Computed values

When Sc$_2$AlInN$_4$ in Cm is calculated with DFT (PBEsol), the shortest distance between two atoms is 2.095 Å.
We ran HSE06 hybrid DFT on Hg-site Tl in HgAl$_2$S$_4$ in I4$_1$/amd (1 in 4) and found that its calculated gap between filled and empty levels is 0.000 eV.
We ran DFT (PBEsol) on a (0001) film of TaGe2 (about 11 Å thick) and found that its density of states within about 0.2 eV of the Fermi level is 0.711 states/eV per atom.
When Al substituting for Ga (site 2 of 3) in Y2CuGa8 in Cmmm (1 in 24) is calculated with DFT (PBE), the substitution energy is 0.21 eV.
We ran MACE-MPA-0 (machine-learned potential) on the (001) surface of W2MoSi6 in C222 (6.6 Å film) and found that its surface energy is 1.79 J/m².
We ran HSE06@PBE on a two-dimensional (2D) nanosheet of In$_2$TeSe in Cm (1 layer) and found that its ionization potential is 6.03 eV.
We ran DFT (PBEsol) on neutral antisite Co on the Nb sublattice in TiNbCo$_4$ in F$\bar{4}$3m (24-atom cell) (remark: doubtful) and found that its density of states within about 0.4 eV of the Fermi level is 1.497 states/eV per atom, its spin polarisation near the Fermi level is -8.28 %, its net spin moment of the cell is 3.314 μB and its largest spin moment on one atom is 0.947 μB.
When a (110) slab of cubic AlSb (4.4 Å film) is calculated with RPBE+D3, the electron affinity is 3.64 eV. In the lab, the (110) surface of AlSb (F-43m) shows an electron affinity of 3.65 eV (single crystal, (110) face, photoelectric threshold minus gap).
We ran DFT (PBE) on Mo-site Bi (site 1 of 2) in MoN in P6$_3$/mmc (1 in 16) and found that its density of states within about 0.4 eV of the Fermi level is 0.415 states/eV per atom.
When a (111) slab of fluorite-type CoSi$_2$ (6.2 Å film) is calculated with AM05 (remark: doubtful: it includes the strain energy of another functional's geometry), the surface energy is 1.64 J/m².
We ran DFT (PBE) on Al$_2$InGaN$_4$ in Pm and found that its density is 5.031 g/cm³, its mean distance to the nearest neighbour is 1.937 Å, its lattice constant a is 5.288 Å, its lattice constant b is 3.247 Å, its lattice constant c is 5.661 Å and its β of the conventional cell is 90.31 °.
When Ti$_3$GeO$_8$ in P3m1 is calculated with DFT-LDA, the volume is 22.7 Å³ per atom.
When Ti-site W in ZrTiSi$_4$ in F222 (25% W) is calculated with r2SCAN meta-GGA, the density of states within about 0.4 eV of the Fermi level is 0.266 states/eV per atom.
When a neutral Mo vacancy (site 1 of 4) in Mo4S7Se in P3m1 (48-atom cell) is calculated with r2SCAN meta-GGA, the net spin moment of the cell is 1.901 μB and the largest spin moment on one atom is 0.218 μB.
We ran DFT-LDA on a two-dimensional (2D) nanosheet of SrZrTe$_6$ in Amm2 (1 layer) and found that its calculated band gap is 0.00 eV.
We ran PET-OMat-S (machine-learned potential) on Ag5NiSn2 in Pmm2 and found that its volume is 18.3 Å³ per atom.